monoclinic Ga6AlP2As5 (Cm)
functional: DFT (PBE)
lowest optical phonon at the zone centre (negative if imaginary): 64.62 cm⁻¹

rhombohedral Hg2SeTe (R3m)
functional: DFT (PBEsol)
lowest optical phonon at the zone centre (negative if imaginary): 19.97 cm⁻¹

GaAlNBi (Pmm2)
functional: DFT (PBE)
lowest optical phonon at the zone centre (negative if imaginary): 67.72 cm⁻¹

orthorhombic Ga (Cmce), uniaxial strain ε = -2% along [010]
functional: DFT (PBEsol)
lowest optical phonon at the zone centre (negative if imaginary): 66.59 cm⁻¹

orthorhombic Ti2CoAuP2 (Pmn2_1)
functional: PET-OMat-S (machine-learned potential)
lowest optical phonon at the zone centre (negative if imaginary): 64.74 cm⁻¹

BiSbTe3, 2D sheet
functional: DFT (LDA)
lowest optical phonon at the zone centre (negative if imaginary): 44.20 cm⁻¹

rhombohedral BiGaO3 (R-3c)
functional: SevenNet-0 (machine-learned potential)
lowest optical phonon at the zone centre (negative if imaginary): -151.1 cm⁻¹

rhombohedral Cs2MgS2O6 (R-3m)
functional: MACE-MPA-0+D3(BJ) (machine-learned potential)
lowest optical phonon at the zone centre (negative if imaginary): 86.36 cm⁻¹

trigonal Te (P3_121), (0001) in-plane biaxial strain of +1.5%
functional: SevenNet-l3i5+D3(BJ) (machine-learned potential)
lowest optical phonon at the zone centre (negative if imaginary): 56.42 cm⁻¹

hexagonal GaP (P6_3mc), keeping the InP lattice
functional: DFT (PBE)
lowest optical phonon at the zone centre (negative if imaginary): 80.54 cm⁻¹

cubic SrTiO3, (111) in-plane biaxial strain of -1%
functional: PET-OMAD-S (machine-learned potential)
lowest optical phonon at the zone centre (negative if imaginary): -39.01 cm⁻¹

L12 Ni3Ge
functional: MACE-MPA-0 (machine-learned potential)
lowest optical phonon at the zone centre (negative if imaginary): 152.1 cm⁻¹

orthorhombic Ti2GaAl (Pmmm)
functional: DFT (PBE)
lowest optical phonon at the zone centre (negative if imaginary): 143.7 cm⁻¹

rhombohedral Tl2ClI (R-3m)
functional: MACE-MPA-0 (machine-learned potential)
lowest optical phonon at the zone centre (negative if imaginary): 26.30 cm⁻¹

rhombohedral Hf2VWMn4 (R-3m)
functional: PET-OMat-S (machine-learned potential)
lowest optical phonon at the zone centre (negative if imaginary): 121.0 cm⁻¹

orthorhombic TlNbO3 (Pbcm)
functional: SevenNet-l3i5 (machine-learned potential)
lowest optical phonon at the zone centre (negative if imaginary): -35.55 cm⁻¹

GaAlBSb3 (C2221)
functional: MACE-MPA-0 (machine-learned potential)
lowest optical phonon at the zone centre (negative if imaginary): 56.64 cm⁻¹

tetragonal Mg2PdZn (P4/mmm), uniaxial strain ε = -3% along [110]
functional: PET-OMat-S (machine-learned potential)
lowest optical phonon at the zone centre (negative if imaginary): 100.5 cm⁻¹

tetragonal CsReS4 (I4_1/amd)
functional: DFT (PBEsol)
lowest optical phonon at the zone centre (negative if imaginary): -39.57 cm⁻¹

orthorhombic Ge3Si5 (Pmm2), (001) in-plane biaxial strain of +4.5%
functional: Tersoff (force field)
lowest optical phonon at the zone centre (negative if imaginary): 121.0 cm⁻¹

alpha-GeTe (R3m), +1.5% biaxial strain in the (0001) plane, other dimensions held
functional: revPBE
lowest optical phonon at the zone centre (negative if imaginary): 64.60 cm⁻¹

WMoSe4, 2D sheet, uniaxial strain of +0.75% in the sheet plane, transverse to the shortest primitive vector
functional: GFN1-xTB (tight binding)
lowest optical phonon at the zone centre (negative if imaginary): 88.21 cm⁻¹

SnS (Pnma), -1% uniaxial strain along [001]
functional: SevenNet-l3i5 (machine-learned potential)
lowest optical phonon at the zone centre (negative if imaginary): 23.81 cm⁻¹

scheelite-type CaSeO4
functional: DFT (PBE)
lowest optical phonon at the zone centre (negative if imaginary): 136.7 cm⁻¹
mean electronic relative permittivity: 3.312
long-wavelength refractive index (mean over directions): 1.820
birefringence (extraordinary less ordinary index): -0.030